Simulation summary

Formula & System & Method & Remark & Result \\
\hline
wurtzite GaN with Zn on 12.5% of the cation sites and compensating vacancies on 4.17% of the N sites & stress-free, one quasi-random Ga42Zn6N46 cell & DFT (PBEsol) & the same calculation in r2SCAN+rVV10 missed its lab check & optical dielectric constant normal to the c-axis 6.38; ε$_∞$ parallel to c 6.55 \\
a-SiO$_2$ surface covered with fluorine at 4.1 atoms/nm² & reaction F* + BuSH → SBu* + HF (BuSH = butanethiol), surface cell area 1.45 nm², p = 10 Pa & transition-state theory on ωB97M-V//r2SCAN+rVV10 & r2SCAN+rVV10 missed its lab check on sticking probabilities; one patch of a glass that a learned potential made; the slab has a lower form; with estimated vibrations & log10 of the site-normalised net rate (s⁻¹) at 150 °C, parallel reactions not considered -16.3; log10 of the site-normalised net rate (s⁻¹) at 250 °C, parallel reactions not considered -13.3; log10 of the site-normalised net rate (s⁻¹) at 350 °C, parallel reactions not considered -11.2; log10 of the site-normalised net rate (s⁻¹) at 450 °C, parallel reactions not considered -9.7 \\